Simulation summary

Task: estimate the ωB97M-V//r2SCAN+rVV10 result for the etch step (*O)3SiF + HF(g) + H2O(g) → (*O)2SiF2 + *OH + H2O(g) (HF breaking the Si-O back bond, with H2O as the proton's relay) on OH-terminated a-SiO2, 4.1 OH/nm² (reactant-state bonds at one Si centre: r(Si–F) = 1.59 Å, r(Si–O) = 1.60/1.62/1.63 Å, cell area = 1.45 nm²) (remark: not checked against measurements; one patch of a glass that a learned potential made; one site of one small amorphous model; the reference surface relaxed to a lower form; the surface is metastable, as it has a lower form).
Answer: initial-state coadsorption energy E_coads for both molecules (negative values indicate binding) -1.21 eV, reaction energy ΔE = E(separated products) − E(separated reactants) -1.05 eV, reaction energy from the separated reactants to the separated products, at the best site found -1.61 eV and reaction energy from the separated reactants to the adsorbed products, before desorption -1.62 eV

Task: estimate the HSE06-D3(BJ)//r2SCAN+rVV10 result for the etch step (*Si)SiF3 + HF(g) + H2O(g) → *SiH + H2O(g) + SiF4(g) (HF breaking the last Si-Si back bond, with H2O as the proton's relay) on Si(111):H (1 H per top Si) (cell area 1.15 nm²) (remark: not checked against measurements).
Answer: E(slab with both reactants co-adsorbed) − E(slab) − ΣE(isolated molecules) -0.74 eV, reaction energy ΔE_r (free reactants → free products) -0.97 eV, reaction energy from separated reactants to adsorbed products -1.32 eV and energy change on desorption of both gaseous product molecules 0.36 eV

Task: estimate the r2SCAN+rVV10 result for the etch step (*N)2(*NH)SiF + H2O(g) + H2O(g) → (*N)2SiF(OH)···*NH2 + H2O(g) (H2O adding across the Si-N back bond (to *NH), with a second H2O as the proton's relay) on beta-Si3N4 (0001) surface bearing 6.0 NH2 and 6.0 NH per nm² (1.50 nm² supercell) (remark: not checked against measurements).
Answer: initial-state coadsorption energy E_coads for both molecules (negative values indicate binding) -1.00 eV, reaction energy ΔE = E(separated products) − E(separated reactants) 0.54 eV, reaction energy from the separated reactants to the adsorbed products, before desorption 0.06 eV and energy to desorb the gaseous product 0.48 eV

Q: What does RPBE//r2SCAN+rVV10 give for the etch step *HfF5 + *O + HF(g) + HF(g) → *HfF5-F + *O-H + HF(g) (HF splitting its H-F bond over HfF5 and O, with a second HF as the proton's relay) on amorphous HfO2 with 6.7×10¹⁴ F atoms/cm² (at a site where one Hf atom starts bonded to F at 1.89, F at 2.06, F at 2.09, F at 2.15, F at 2.16, O at 1.96 Å, 1.19 nm² cell) (remark: not checked against measurements; one patch of a glass that a learned potential made; one site of one small amorphous model; the surface is metastable, as it has a lower form)?
A: The initial-state coadsorption energy E_coads for both molecules (negative values indicate binding) is -0.56 eV, the reaction energy ΔE = E(separated products) − E(separated reactants) is -0.18 eV, the reaction energy from the separated reactants to the separated products, at the best site found is -0.21 eV and the reaction energy from the separated reactants to the adsorbed products, before desorption is -0.77 eV.

Q: What does rev-vdW-DF2//r2SCAN+rVV10 give for the etch step (*C)3Si(OH) + H2O(g) + H2O(g) → (*C)2Si(OH)2 + *CH + H2O(g) (H2O breaking the Si-C back bond, with a second H2O as the proton's relay) on 4H-SiC(0001) surface with each topmost Si atom capped by one OH (cell area 0.98 nm²) (remark: not checked against measurements; on the hexagonally stacked one of this polytype's two terraces)?
A: The E(slab with both reactants co-adsorbed) − E(slab) − ΣE(isolated molecules) is -1.00 eV, the reaction energy ΔE_r (free reactants → free products) is 2.03 eV, the reaction energy from separated reactants to separated products at the most favorable site found is 1.77 eV and the reaction energy from separated reactants to adsorbed products is 1.53 eV.

Task: estimate the HSE06-D3(BJ)//r2SCAN+rVV10 result for the etch step *Zr + *OH + HF(g) + HF(g) → *Zr-F + HF(g) + H2O(g) (HF turning OH into H2O, with a second HF as the proton's relay) on hydroxylated m-ZrO2 (-111) surface, bridging OH density 4.5 nm⁻² (1.33 nm² supercell) (remark: not checked against measurements).
Answer: initial-state coadsorption energy E_coads for both molecules (negative values indicate binding) -1.72 eV, reaction energy ΔE = E(separated products) − E(separated reactants) -0.53 eV, reaction energy from the separated reactants to the adsorbed products, before desorption -2.42 eV and energy required to desorb both product molecules into the gas phase 1.89 eV

Q: What does HSE06-D3(BJ)//r2SCAN+rVV10 give for the etch step *GaF2 + *N + HF(g) + HF(g) → *GaF2-F + *N-H + HF(g) (HF splitting its H-F bond over GaF2 and N, with a second HF as the proton's relay) on GaN(0001), with three F for every four top Ga atoms (1.05 nm² supercell) (remark: not checked against measurements; the polar slab has an unscreened field)?
A: The initial-state coadsorption energy E_coads for both molecules (negative values indicate binding) is -2.21 eV.

Task: estimate the RPBE//r2SCAN+rVV10 result for the etch step *In + *OH + HCl(g) + H2O(g) → *In-Cl + H2O(g) + H2O(g) (HCl turning OH into H2O, with H2O as the proton's relay, with its Cl going to In) on OH-terminated a-InGaZnO4, 6.9 OH/nm² (1.16 nm² supercell) (remark: not checked against measurements; one patch of a glass that a learned potential made; the surface is metastable, as it has a lower form).
Answer: initial-state coadsorption energy E_coads for both molecules (negative values indicate binding) -0.17 eV, reaction energy ΔE = E(separated products) − E(separated reactants) -0.91 eV, reaction energy from the separated reactants to the adsorbed products, before desorption -1.42 eV and energy required to desorb both product molecules into the gas phase 0.51 eV